Computed values

Calculations on a free-standing (001) film of 6 cation layers cut from antipolar orthorhombic (Pbca) HfO2 (indexed on a 10.0 × 5.2 × 5.0 Å cell, with 5 H2O taken up on each face per 52 Å² cell) with r2SCAN+rVV10 (remark: not checked against measurements; some molecules are loosely bound and turn easily; sensitive to the arrangement of H) yield a size of the vacuum-level shift from one face to the other of 0.01 eV and an ionization energy shift with respect to the bare film (referenced to the bulk band edge, average of both faces) of -1.54 eV.
With PBEsol on r2SCAN+rVV10 geometries, we obtain for an unsupported 8-cation-layer ZrO₂ (011) slab cleaved from the monoclinic P21/c phase (NH₃ adsorbed on both faces, 3 per 38 Å² on each) (remark: not checked against measurements; sensitive to the arrangement of H) a size of the vacuum-level shift from one face to the other of 0.00 eV.